Calculated properties

formula  theory  remark  result
a-Ge9Sb15Te56S20  r2SCAN with HSE06's shift  a learned potential made the glass; this method failed a lab check: Tauc gap, between like materials  calculated Tauc gap 0.851 eV
amorphous 75SiO2·16.2B2O3·8.8Al2O3  r²SCAN  a learned potential made the glass  static dielectric constant 4.04
a-Si41Te59  r²SCAN  a learned potential made the glass  static dielectric constant 11.8
amorphous 57SiO2·43CaO  r²SCAN  a learned potential made the glass  static dielectric constant 7.33
a-Si0.53Mg0.25La0.22O1.055N0.39  r²SCAN  a learned potential made the glass  static dielectric constant 11.7
a-Ge8Sb40Te52  r2SCAN with HSE06's shift  a learned potential made the glass; this method failed a lab check: Tauc gap, between like materials  calculated Tauc gap 0.605 eV
amorphous Hf55Ti45 oxide  r2SCAN with HSE06's shift  a learned potential made the glass  calculated Tauc gap 4.24 eV; refractive index at 633 nm 2.229
amorphous 58.6TiO2·36.6ZrO2·4.7Al2O3  r2SCAN with HSE06's shift  a learned potential made the glass  calculated Tauc gap 4.28 eV; refractive index at 633 nm 2.258